DFT-r2SCAN run on In2SbP (space group I-42d) finished: r2SCAN electronic dielectric constant = 12.43
DFT-r2SCAN run on Bi12GeO20 (space group I23) finished: r2SCAN electronic dielectric constant = 5.67